With GGA-PBE, we obtain for a 2D sheet of As₃In₂GaSe₆Te₃ (on the lattice of Sb3In2GaSe6Te3) (remark: doubtful) an IP of 4.95 eV.
Calculations on a sheet of In2GaAlSe6 with GGA-PBE yield an IP of 5.38 eV.
Calculations on a 2D sheet of PtSnSe₂S₂ with GGA-PBE yield an IP of 5.42 eV.
With r²SCAN, we obtain for a 2D sheet of WSe₂ (+1% biaxial strain in its plane) an IP of 5.39 eV.
Calculations on a 2D sheet of Pt₃TeSSe₄ (-0.8% uniaxial strain along a shortest lattice vector) with GGA-PBEsol (remark: doubtful) yield an IP of 5.59 eV.
Calculations on a 2D sheet of In₄Se₃S (+0.8% biaxial strain in its plane) with SCAN (remark: doubtful) yield an IP of 6.19 eV.
With GGA-PBEsol, we obtain for a 2D sheet of Al₂TeSe (+2% biaxial strain in its plane) (remark: doubtful) an IP of 5.50 eV.
With DFT-LDA, we obtain for a 2D sheet of ZrSeTe (remark: doubtful) an IP of 5.83 eV.